{"compound": "2H-MoTe2", "space_group": "P63/mmc", "method": "rev-vdW-DF2", "remark": "doubtful", "harmonic average of the effective mass of holes over crystal directions [m₀]": 1.512}
{"compound": "Pb4HfTiSn2O12", "space_group": "I4mm", "method": "DFT (PBEsol)", "harmonic average of the effective mass of holes over crystal directions [m₀]": 0.760}
{"compound": "SnPtS₂Se₂", "space_group": "#10", "system": "2D sheet, 2L", "method": "PBE+D3(BJ)", "remark": "doubtful", "harmonic average of the effective mass of holes over crystal directions [m₀]": 0.662}
{"compound": "Cd₃Zn₃Se₃Te₂S", "space_group": "#8", "method": "DFT (PBE)", "harmonic average of the effective mass of holes over crystal directions [m₀]": 0.228}
{"compound": "MgCdS₂", "space_group": "#123", "method": "DFT (PBE)", "remark": "doubtful: the gap is so narrow that the bands may be inverted", "harmonic average of the effective mass of holes over crystal directions [m₀]": 0.398}
{"compound": "Hf₂TiS₆", "space_group": "#12", "method": "rev-vdW-DF2", "harmonic average of the effective mass of holes over crystal directions [m₀]": 0.570}
{"compound": "Ga₄SeS₃", "space_group": "#8", "method": "PBE+D3(BJ)", "harmonic average of the effective mass of holes over crystal directions [m₀]": 0.332, "Hill-averaged shear modulus GH [GPa]": 20.44, "VRH-averaged elastic modulus E [GPa]": 51.07, "Poisson's ratio (Voigt–Reuss–Hill average)": 0.249}
{"compound": "Ge2CSi3N8", "space_group": "Pm", "method": "r2SCAN meta-GGA", "harmonic average of the effective mass of holes over crystal directions [m₀]": 1.159}
{"compound": "1T-HfSe₂", "space_group": "#164", "system": "2D sheet, 4L", "method": "PBE+D3(BJ)", "remark": "doubtful", "harmonic average of the effective mass of holes over crystal directions [m₀]": 0.181}
{"compound": "Cd₃ZnTeSe₃", "space_group": "#160", "method": "DFT (PBEsol)", "harmonic average of the effective mass of holes over crystal directions [m₀]": 0.169, "Hill-averaged shear modulus GH [GPa]": 15.52, "VRH-averaged elastic modulus E [GPa]": 42.39, "maximum zone-centre phonon frequency ω_max of the modelled cell [cm^-1]": 203.2, "formation energy referenced to the P-43m phases of Cd₃ZnSe₄ and Cd₃ZnTe₄ [meV atom⁻¹]": 11.87, "Poisson's ratio (Voigt–Reuss–Hill average)": 0.366}
{"compound": "ScCu3In2O6", "space_group": "C2/m", "method": "DFT (PBEsol)", "remark": "doubtful", "harmonic average of the effective mass of holes over crystal directions [m₀]": 2.741}
{"compound": "Sn₄P₄IBr₃", "space_group": "#1", "method": "rev-vdW-DF2", "remark": "doubtful", "harmonic average of the effective mass of holes over crystal directions [m₀]": 0.365}
{"compound": "3R-MoS2", "space_group": "R3m", "system": "sheet, 1 layer", "method": "PBE+D3(BJ)", "harmonic average of the effective mass of holes over crystal directions [m₀]": 0.579}
{"compound": "SnGeSi₄", "space_group": "#44", "method": "DFT (PBE)", "harmonic average of the effective mass of holes over crystal directions [m₀]": 0.144, "Hill-averaged shear modulus GH [GPa]": 49.53, "VRH-averaged elastic modulus E [GPa]": 120.3, "Poisson's ratio (Voigt–Reuss–Hill average)": 0.214, "estimated Vickers hardness (empirical correlation) [GPa]": 7.480}
{"compound": "Sr₂HfZrO₆", "space_group": "#87", "method": "LAK", "remark": "doubtful", "harmonic average of the effective mass of holes over crystal directions [m₀]": 2.259}
{"compound": "α-GeSe", "space_group": "#62", "method": "DFT (PBE)", "remark": "doubtful", "harmonic average of the effective mass of holes over crystal directions [m₀]": 0.317}
{"compound": "La₄AgAuCu₂Se₈", "space_group": "#3", "method": "DFT (PBEsol)", "harmonic average of the effective mass of holes over crystal directions [m₀]": 0.848}
{"compound": "Mg₂Sc₂AlGaO₈", "space_group": "#6", "method": "DFT (PBEsol)", "remark": "doubtful", "harmonic average of the effective mass of holes over crystal directions [m₀]": 2.008}
{"compound": "GaAl₄As₅", "space_group": "#8", "method": "DFT (PBE)", "harmonic average of the effective mass of holes over crystal directions [m₀]": 0.211}
{"compound": "Al2AsSb", "space_group": "P3m1", "method": "rev-vdW-DF2", "harmonic average of the effective mass of holes over crystal directions [m₀]": 0.232}
{"compound": "Hf₄ZrSe₁₀", "space_group": "#12", "system": "2D sheet, 2L", "method": "r²SCAN+D3(BJ)", "harmonic average of the effective mass of holes over crystal directions [m₀]": 0.199}
{"compound": "MgZnGe₂O₆", "space_group": "#146", "method": "r2SCAN meta-GGA", "harmonic average of the effective mass of holes over crystal directions [m₀]": 2.277}
{"compound": "ZnCd₄S₄Se", "space_group": "#8", "method": "r2SCAN meta-GGA", "harmonic average of the effective mass of holes over crystal directions [m₀]": 0.383, "formation energy referenced to the Imm2 phases of Cd₅S₄Se and Zn₅S₄Se [meV atom⁻¹]": 10.79}
{"compound": "Sc₂Ge₂S₅", "space_group": "#164", "method": "GLLB-SC", "harmonic average of the effective mass of holes over crystal directions [m₀]": 0.440}